Computed values

According to PBEsol ΔSCF on r2SCAN+rVV10 geometries, an O atom (in a molecule with no bond to the surface; bonded to C and Si; accepting an H bond from O; one of 2 alike) of intact adsorbed Si(nPr)(OMe)3 on am-SiO2 with a surface OH concentration of 4.1 per nm² (surface concentration Γ = 0.69 nm⁻²) (remark: its lab check passed, but had no case like this; one small patch, and a learned potential made the glass; the surface is metastable, as it has a lower form) has a core-level O 1s binding energy (from the vacuum level of the adsorbate-free surface, calibrated to one measured line) of 538.17 eV and a core-level O 1s binding-energy shift (relative to the substrate's own line) of 0.01 eV.